Computed values

Formula & Space group & Case & Method & Remark & Result \\
\hline
CaF2 & No. 225 & lanthanum atom occupying a calcium lattice site adjacent to a fluorine vacancy, lowest formation energy configuration for each q & DD-r2SCAN & not checked against measurements & transition level above valence band (+1/0) 10.19 eV; pressure coefficient of the transition level's height above the valence band (+1/0) 20 meV/GPa; pressure coefficient of the transition level's depth below the conduction band (+1/0) 51 meV/GPa \\
amorphous In-Ga-Zn-O (In:Ga:Zn = 10:1:1) & - & In atom (bonded to 6 O; 3.50 Å from the defect) at an O vacancy (charge 0; the missing O was bonded to 2 Ga and 1 Zn; nearest metals Ga at 1.5 Å, Ga at 1.7 Å, Zn at 2.1 Å, Ga at 3.2 Å and In at 3.5 Å) & HSE06 on r2SCAN geometries & such values missed their lab check, which had only other elements; a learned potential made the glass; it may ionize in a larger cell & quadrupole coupling C_Q of ¹¹⁵In -243 MHz \\
GaAlAs2 (space group P-4m2) with 12.5% of the Al atoms replaced by Si (1.4×10²¹ cm⁻³) & - & neutral dopants arranged periodically in an ordered alloy, fixed undoped r2SCAN cell, without spin-orbit interaction & LAK on r2SCAN geometries & the same calculation in HSE06 missed its lab check & rise of the absorption edge (undoped host with as many electrons in rigid bands) 0.372 eV; optical effective mass (undoped host with as many electrons in rigid bands) 0.386 m_e; unscreened plasma energy (undoped host with as many electrons in rigid bands) 2.21 eV \\
Ti2CN & No. 141 & scandium atom occupying a titanium lattice site, ordered phase of the alloy & PBEsol on r2SCAN geometries & not checked against measurements & solution energy (against bulk Sc and bulk Ti) 0.39 eV \\
sapphire (Al2O3) & - & lanthanum atom occupying an aluminum lattice site adjacent to copper in an interstitial position, charge +1, atom: Al with 6 O at 1.81 to 2.11 Å and 1 Cu at 2.17 Å, 2.2 Å from the defect & r2SCAN ΔSCF & such values missed their lab check, which had only other elements & core-level Al 2p binding-energy shift (relative to the perfect crystal) 0.17 eV; initial-state part of the Al 2p shift (relative to the perfect crystal) 0.42 eV; final-state (screening) part of the Al 2p shift (relative to the perfect crystal) -0.25 eV \\
bulk SnF4 & I4/mmm & etch reaction SnF4(s) + 4 C2H6(g) → Sn(C2H5)4(g) + 4 HF(g) & HSE06-D3(BJ)//r2SCAN+rVV10 & only r2SCAN+rVV10 has a lab check's verdict & overall reaction energy per atom removed 4.63 eV \\
gas-phase ligand-exchange reaction SiH(CH2CH3)(CH3)2 + Zn(C2H5)2 → SiH(CH2CH3)2(CH3) + Zn(C2H5)(CH3) & - & - & PW6B95-D3(BJ)//ωB97X-D3(BJ) & not checked against measurements & reaction enthalpy at 298 K -9.7 kJ/mol \\
gas-phase dissociative ionization e⁻ + NbCl4(NEtMe) → NbCl4⁺ + NEtMe + 2 e⁻ & - & - & ωB97M-V//ωB97X-D3(BJ) & not checked against measurements & thermochemical threshold energy at 0 K 10.29 eV \\
amorphous In-Ga-Zn-O (In:Ga:Zn = 2:3:1) & - & O atom (bonded to 3 In; 3.01 Å from the defect) at an O vacancy holding one H (charge -1; as H on metal; the missing O was bonded to 1 In, 2 Ga and 1 Zn; nearest metals Ga at 1.6 Å, Ga at 1.8 Å, Zn at 2.5 Å, In at 2.8 Å and Ga at 3.3 Å) & LAK on r2SCAN geometries & such values missed their lab check; a learned potential made the glass; metals trap two of the electrons, and in HSE06 such forms are almost never as stable as charge +1 & quadrupole coupling C_Q of ¹⁷O 4.84 MHz \\
VN & No. 187 & chlorine interstitial migration, Cl on the N site with that atom kicked out in the ground state, along the fastest diffusion direction, [001], HCl and H2 at 1 bar each, assuming a dilute solution and no compound formation & RPBE + harmonic transition-state theory on rescaled r2SCAN geometries and vibrations & not checked against measurements; the lowest interstitial has a host atom off its site, which may take a high barrier to reach; in the undisturbed crystal it would dissolve less, bind to vacancies much more strongly and perhaps move faster; the small cell strains the interstitial, raising its energy; the small cell strains the saddle, raising its energy; one saddle of the network is mostly a move of host atoms, with an assumed prefactor; a lower path may have been missed & log10 of the permeability in atoms/(m s) (100 °C) -172.0; log10 of the permeability in atoms/(m s) (400 °C) -88.0; log10 of the permeability in atoms/(m s) (800 °C) -48.8 \\
two-dimensional MoS2 monolayer & - & recoil ejection of Mo from the surface, molybdenum at a depth of 1.56 Å from the slab's highest atom, attached through 6 Mo–S bonds, recoiling perpendicularly outward, 0 K, 1.40 nm² cell & PBEsol on r2SCAN geometries & not checked against measurements & frozen-atom removal energy (to take neutral Mo far away with every atom frozen) 15.32 eV \\
amorphous In-Ga-Zn-O (In:Ga:Zn = 4:1:1) & - & In atom (bonded to 5 O at 2.06 to 2.23 Å), quenched, defect-free, sample ID 7 & DFT (r2SCAN) & such values missed their lab check, which had only other elements; a learned potential made the glass & quadrupole coupling C_Q of ¹¹⁵In 188 MHz; field-gradient asymmetry η 0.86 \\
nickel at the Σ7 (321)[-111] symmetric tilt grain boundary in fcc rhodium & - & Γ = 1/0.81 atoms/nm² & DFT (r2SCAN) & this method missed its lab check & segregation energy from a substitutional site in bulk Rh (negative if bound) (most stable site) -0.23 eV \\
H2 adsorbed on Mo(110) precovered with 6.2 I per nm² & - & 1.12 nm² cell & RPBE//rev-vdW-DF2 & the same calculation in rev-vdW-DF2 missed its lab check on clean surfaces & adsorption energy (negative if bound) 0.12 eV \\
gas-phase ligand-exchange reaction TaI5 + GeH4 → TaHI4 + GeH3I & - & - & PW6B95-D3(BJ)//ωB97X-D3(BJ) & not checked against measurements & reaction enthalpy at 298 K 29.4 kJ/mol \\
Ir(111), with a quarter layer of O in fcc hollows (2×2) & - & band of the symmetric Pt-C stretch of CH3 bonded to Pt (one mode per cell) at the reacting site after the step Pt(MeCp)Me3 → C9H15Pt* + H* (Pt(MeCp)Me3 dissociates at a C-H bond of the ring's methyl), supercell cross-section 1.0 nm² & DFT-PBEsol & the product may have lower forms & mean length of the stretching bonds 2.046 Å \\
amorphous In-Ga-Zn-O (In:Ga:Zn = 1:3:6) & - & Ga atom (with a share of the trapped electrons; neighbours O at 1.87, 1.99, 2.00 and 2.07 Å; nearest metal Ga at 2.47 Å; 2.6 Å from the defect) at interstitial H (charge -1; as a hydroxyl; nearest metals Zn at 2.4 Å, In at 2.6 Å, Ga at 2.6 Å, Ga at 2.6 Å and Zn at 2.7 Å) & LAK ΔSCF on r2SCAN geometries & not checked against measurements; a learned potential made the glass; metals trap two of the electrons, and in HSE06 such forms are almost never as stable as charge +1; without the cell's charged background, about 0.2 eV higher per unit of positive charge & core-level Ga 2p binding-energy shift (relative to its element's mean in the defect-free film) -0.37 eV \\
SiO2(101) (α-cristobalite, 4.9 single silanols/nm²) & - & reaction O-H* + TiCp(OMe)3 → O-Ti(C5H5)(OMe)2* + MeOH (first ligand exchange), slab area 1.63 nm² per cell & transition-state theory on rev-vdW-DF2//r2SCAN+rVV10 & r2SCAN+rVV10 missed its lab check on barriers & log10 of the rate constant of crossing the barrier in s⁻¹ (from the adsorbed state, 100 °C) 6.1; log10 of the rate constant of crossing the barrier in s⁻¹ (from the adsorbed state, 200 °C) 7.2; log10 of the rate constant of crossing the barrier in s⁻¹ (from the adsorbed state, 300 °C) 7.9; log10 of the rate constant of crossing the barrier in s⁻¹ (from the adsorbed state, 400 °C) 8.4 \\
low-density amorphous InGaZnO4 (5.53 g/cm³) & - & O atom (bonded to 2 In, 1 Ga and 1 Zn; 2.89 Å from the defect) at interstitial H (charge +1; as a hydroxyl; nearest metals In at 2.5 Å, In at 2.6 Å, Ga at 2.9 Å, In at 3.2 Å and In at 3.5 Å) & LAK on r2SCAN geometries & such values missed their lab check; a learned potential made the glass & quadrupole coupling C_Q of ¹⁷O 0.80 MHz \\
HfZrO4 & Pc & Ta on Hf's site, polar orthorhombic phase, Hf and Zr in alternate (001) planes, charge -2, spin 1/2, about C1 symmetry, nucleus: Hf with 7 O at 2.06 to 2.44 Å, 3.13 Å from the atom with the most spin & hybrid DFT (HSE06) & this charge is never the stable one & net spin on the atom (in its Voronoi cell) 0.073 electrons; net s spin on the atom (in its PAW sphere) 0.001 electrons; net p spin on the atom (in its PAW sphere) 0.002 electrons; net d spin on the atom (in its PAW sphere) 0.045 electrons \\
gaseous Mn(CF3)(CO)4⁻ & - & doublet, anion of: tetracarbonyl(trifluoromethyl)manganese & ωB97X-D3(BJ) & - & lowest Hirshfeld spin population on one carbonyl ligand 0.00; highest Hirshfeld spin population on one carbonyl ligand 0.14 \\
gaseous V(O)Et3 & - & name: triethyloxovanadium & G0W0@ωB97X-D3(BJ)//ωB97X-D3(BJ) & not checked against measurements & binding energy of occupied level 1 (counted from the highest, with levels of like energy grouped) 9.6 eV; binding energy of occupied level 2 (counted from the highest, with levels of like energy grouped) 9.8 eV; binding energy of occupied level 3 (counted from the highest, with levels of like energy grouped) 11.9 eV; binding energy of occupied level 4 (counted from the highest, with levels of like energy grouped) 12.4 eV; binding energy of occupied level 5 (counted from the highest, with levels of like energy grouped) 12.5 eV; binding energy of occupied level 6 (counted from the highest, with levels of like energy grouped) 12.8 eV \\
zinc-blende GaAs & F-43m & O on As's site next to Zn on Ga's site, charge 0, C3v symmetry & HSE06 at r2SCAN's lattice & - & mean distance from O to 3 Ga neighbours (for the defect's O, 64-site cell, one k-point) 2.018 Å \\
amorphous Ga-Zn-O with Ga:Zn = 1:1 & - & Zn atom (neighbours O at 1.92, 2.09 and 2.11 Å; H at 1.71 Å; nearest metal Zn at 2.72 Å; 1.71 Å from the defect) at an O vacancy holding two H (charge 0; as two H on metals; the missing O was bonded to 1 Ga and 2 Zn; nearest metals Ga at 1.8 Å, Zn at 2.0 Å, Zn at 2.1 Å, Zn at 2.8 Å and Zn at 3.7 Å) & LAK on r2SCAN geometries & such values missed their lab check; a learned potential made the glass; the sign means little, as η is near 1 & quadrupole coupling C_Q of ⁶⁷Zn -18.6 MHz; field-gradient asymmetry η 0.92 \\
aqueous conversion of [TiCl(OH)2(H2O)3] (octahedral, doublet) to [TiCl(OH)2(H2O)2] (trigonal bipyramidal, doublet) & - & equation balanced using liquid H2O & ωB97M-V/SMD//B3LYP-D4 with no outer waters & not checked against measurements & standard Gibbs energy change at 25 °C 0.5 kJ/mol \\
HfF3 on Hf/N-terminated HfN(100) & - & - & optB88-vdW//rev-vdW-DF2 & the same calculation in rev-vdW-DF2 missed its lab check on binding energies & harmonic free energy of adsorption at 10 Pa (200 °C) -2.38 eV; harmonic free energy of adsorption at 10 Pa (300 °C) -2.10 eV; harmonic free energy of adsorption at 10 Pa (400 °C) -1.83 eV \\
amorphous In-Ga-Zn-O (In:Ga:Zn = 3:1:1) & - & O atom (bonded to 2 In and 1 Ga; 2.93 Å from the defect) at an O vacancy holding one H (charge +1; as H on metal; the missing O was bonded to 2 In and 1 Ga; nearest metals Ga at 1.8 Å, In at 2.1 Å, In at 2.6 Å, In at 3.2 Å and In at 3.7 Å) & DFT (r2SCAN) & not checked against measurements; a learned potential made the glass; without the cell's charged background, about 0.2 eV higher per unit of positive charge; with the core hole its sign may differ & initial-state O 1s binding-energy shift (relative to its element's mean in the defect-free film) 0.16 eV; initial-state O 1s binding-energy shift (relative to the same atom without the defect) 0.08 eV \\
aqueous cleavage of the Si-O bond of Si((CH2)3NH2)(OH)2-OSiH3 (a cluster model of a low-k film or a silane's monolayer) by water (helped by H3PO4) & - & 1 M etchant, 3 more waters treated explicitly, associative channel & LC-ωPBE-D3(BJ)/SMD//B3LYP-D4 & this method missed its lab check; the change with temperature is unreliable & log10 of the Eyring rate per bond in s⁻¹ (80 °C, 1 mol/L of etchant) 3.1; log10 of the Eyring rate per bond in s⁻¹ (160 °C, 1 mol/L of etchant) 4.8 \\
hafnon (HfSiO4) & - & silicon on the hafnium site adjacent to a titanium atom occupying a hafnium lattice site, charge +1, spin 1/2, about C1 symmetry, nucleus: Hf with 8 O at 2.07 to 2.48 Å, 2.16 Å from the atom with the most spin & PBEsol on HSE06 geometries & the isotropic part lacks core polarization & isotropic ¹⁷⁷Hf hyperfine coupling a -11.3 MHz; axial ¹⁷⁷Hf hyperfine coupling b (A∥ = a + 2b) -0.27 MHz \\
gas-phase ligand-exchange reaction RhCl3 + GeH4 → RhHCl2 + GeH3Cl & - & - & PW6B95-D3(BJ)//ωB97X-D3(BJ) & not checked against measurements; a ground state's spin is unsure & activation enthalpy at 298 K (from separated reactants, triplet path) -47.0 kJ/mol \\
bixbyite In2O3 & Ia-3 & vanadium (V, which isn't a vacancy) on In's site, charge 0, spin 1, on the In site with 6 O at a mean 2.19 Å, about C2 symmetry, nucleus: V with 6 O at 2.02 to 2.15 Å, part of the defect and with the most spin & hybrid DFT (HSE06) & transition-metal guests' couplings missed their lab check; the orbital term is left out, and may be large & isotropic ⁵¹V hyperfine coupling a -130 MHz; axial ⁵¹V hyperfine coupling b (A∥ = a + 2b) 19.9 MHz \\
isolated Ir adatom at a close-packed step edge of Au(100) & - & - & r2SCAN+rVV10 & this method missed its lab check on barriers; the adatom is metastable, as it's lower once it enters or rearranges the surface; it may sink or react before it hops; a lower route may have been missed; functionals disagree on its spin & hopping barrier along the step's foot 0.757 eV \\